PET-OMat-S (machine-learned potential) gives CuGeLa (P6₃/mmc) a volume of 22.0 Å³/atom.